First-principles data

We ran r²SCAN+rVV10 on monoclinic indium selenide chloride (P2₁/c) and found that its conduction-band mass along the layers is 0.59 m0, its m_e* (DOS) is 1.2 m0, its effective density of states in the conduction band at room temperature is 3.2e+19 cm⁻³, its energy distance from the lowest conduction band to the next is 0.00 eV, its effective mass of holes is 2.9 m0 and its m_h* (∥ layers) is 6.2 m0.
When PdCu2Zn2 (Immm) is calculated with DFT (r2SCAN), the main component V_zz of the EFG tensor at Pd is -8.26 ×10²¹ V/m², the Pd quadrupolar asymmetry parameter η_Q is 0.31, the Pd quadrupolar coupling magnitude is 132 MHz, the frequency of the uppermost Pd NQR line is 38.8 MHz, the main component V_zz of the EFG tensor at Cu is 0.81 ×10²¹ V/m² and the Cu quadrupolar asymmetry parameter η_Q is 0.13.
When tetragonal K₂BaPu₂O₇ (I4/mmm) is calculated with hybrid DFT (HSE06), the computed direct gap E_g^dir is 2.69 eV.
We ran DFT (r2SCAN) on orthorhombic Ba₂PtAuAl₄ (Amm2) and found that its unscreened Drude plasma frequency ħω_p is 3.78 eV, its minimum unscreened plasma energy over polarizations is 2.70 eV, its first (lowest) plasmon energy is 11.06 eV, its plasmonic quality factor −ε_1/ε_2 at 633 nm is 0.23, its solar energy absorption of an opaque layer is 46 % and its light transmittance τ_v of a 10 nm layer is 41 %.
We ran DFT (r2SCAN) on orthorhombic HfCuAl (Amm2) and found that its computed electronic band gap E_g with SOC included is 0.00 eV.
When tetragonal La₂Pd₃CuGe₄ (P4̄m2) is calculated with DFT (r2SCAN), the Cu quadrupolar coupling magnitude is 1.62 MHz and the frequency of the uppermost Cu NQR line is 0.809 MHz.
We ran r²SCAN+rVV10 on hexagonal RbAs₄O₆I (P6/mmm) and found that its main component V_zz of the EFG tensor at Rb is 3.27 ×10²¹ V/m², its Rb quadrupolar asymmetry parameter η_Q is 0.00, its Rb quadrupolar coupling magnitude is 10.5 MHz, its frequency of the uppermost Rb NQR line is 5.27 MHz, its main component V_zz of the EFG tensor at As is -24.2 ×10²¹ V/m² and its As quadrupolar asymmetry parameter η_Q is 0.00.
When rhombohedral La₈Ir₃AuTe₄ (R3̄m) is calculated with r²SCAN+rVV10, the worst-axis ρ_0λ is 27.1 ×10⁻¹⁶ Ω m².
We ran DFT (r2SCAN) on orthorhombic Ca₃ZnO₄ (Cmmm) and found that its formation energy per atom is -2.74 eV per atom.
We ran r²SCAN+rVV10 on P4O8 (C2/c) and found that its energy above the hull (EAH) is 75 meV/atom, its E_coh is 5.03 eV per atom and its density ρ is 2.64 g/cc. Experiment gives P4O8 (phase not stated) a density of 2.54 g/cm³ (294 K, orthorhombic).
We ran hybrid DFT (HSE06) on trigonal GdTbO₂S (P3m1) (remark: 4f levels left out) and found that its computed E_gap is 4.08 eV.
When orthorhombic Ca₂ZnIn₃ (Pmm2) is calculated with DFT (r2SCAN), the formation energy per atom is -0.49 eV per atom.
We ran DFT (r2SCAN) on polar Dion–Jacobson phase CsNdNb₂O₇ (remark: 4f levels left out) and found that its rate of change of the band gap with pressure is 22.6 meV/GPa, its computed dE_g/d ln V is -1.62 eV, its computed hydrostatic deformation potential of the lowest direct gap (dE/d ln V) is -2.27 eV and its hydrostatic bulk modulus is 71.4 GPa.
We ran DFT (r2SCAN) on tetragonal Mg₃Pt₁₂Bi (P4/mmm) and found that its width of the hyperbolic region is 0.00 eV and its mean interband ε″ (800–2500 nm) is 40.
When Ba2PaIrS6 (Fm-3m) is calculated with hybrid DFT (HSE06), the computed direct gap E_g^dir is 2.31 eV, the computed electronic band gap E_g with SOC included is 2.07 eV and the computed min. direct gap (incl. SOC) is 2.21 eV.
We ran DFT (r2SCAN) on monoclinic Ca₂Mg₂PuN₄ (C2/m) and found that its mean Ca Bader volume is 13.7 Å³, its mean Mg Bader volume is 5.8 Å³, its mean Pu Bader volume is 16.6 Å³ and its mean N Bader volume is 20.2 Å³.
When monoclinic BaCeBeSe₄ (P2₁/m) is calculated with r²SCAN+rVV10, the Ba 5p electron count per atom (filled states) is 6.0, the occupied Ba 5p band center relative to the Fermi level is -13.12 eV, the Ce 5d electron count per atom (filled states) is 1.8, the Ce 4f electron count per atom (filled states) is 1.2, the occupied Ce 4f band center relative to the Fermi level is -0.41 eV and the Se 4p electron count per atom (filled states) is 4.7.
We ran DFT (r2SCAN) on hexagonal Ca₅Ni₁₅B₄ (P6₃/mmc) and found that its absorptive part of the interband relative permittivity at 3 eV is 10 and its absorptive part of the interband relative permittivity at 5 eV is 6.5.
We ran DFT (r2SCAN) on orthorhombic BaSn₄Bi (Immm) and found that its DOS at E_F is 0.52 per eV per atom.
When rhombohedral BiFe(BO₃)₂ (R3̄) is calculated with r²SCAN+U shifted to the HSE06 gap, the index of refraction at 589 nm for light polarized perpendicular to the c-axis is 2.19 and the refractive index n in the crystallographic c direction at λ = 589 nm is 2.12.
When monoclinic BaSb₂B₄O₁₂ (C2/c) is calculated with DFT (r2SCAN), the average electron effective mass is 0.71 m0.
When tetragonal Ba₅Pd₂Bi (I4/mcm) is calculated with DFT (r2SCAN), the main component V_zz of the EFG tensor at Pd is -5.60 ×10²¹ V/m², the Pd quadrupolar asymmetry parameter η_Q is 0.02, the Pd quadrupolar coupling magnitude is 89.4 MHz, the frequency of the uppermost Pd NQR line is 26.8 MHz, the main component V_zz of the EFG tensor at Bi is 2.02 ×10²¹ V/m² and the Bi quadrupolar asymmetry parameter η_Q is 0.00.
We ran DFT (r2SCAN) on Sc2Ni4GaSi3 (P-4m2) and found that its main component V_zz of the EFG tensor at Sc is 1.91 ×10²¹ V/m², its Sc quadrupolar asymmetry parameter η_Q is 0.24, its Sc quadrupolar coupling magnitude is 10.2 MHz, its frequency of the uppermost Sc NQR line is 2.16 MHz, its main component V_zz of the EFG tensor at Ga is -3.78 ×10²¹ V/m² and its Ga quadrupolar asymmetry parameter η_Q is 0.00.
We ran DFT (r2SCAN) on HfTi3C2Sb2 (P3m1) and found that its average Hf Bader charge is 1.65 e, its average Ti Bader charge is 1.51 e, its average C Bader charge is -2.14 e and its average Sb Bader charge is -0.96 e.